At the vdW-DF2 level, Pb3CdSnTe5 (Cm) shows a directional harmonic mean hole mass ⟨1/mh*⟩⁻¹ of 0.201 m_e.

According to SOGGA11, a neutral Ba-on-Rb antisite in RbBaHgBi (F-43m) (32-atom cell, from the pure elements) (remark: doubtful) has an energy of formation of -1.05 eV.

At the r2SCAN+rVV10 level, a (0 0 1) slab of Pb2STe (C2/m) (14.3 Å film) shows an IP of 4.24 eV.

According to DFT (LDA), TiSnTaSe6 (P3m1) has a density of states within about 0.4 eV of the Fermi energy of 0.369 states/eV per atom.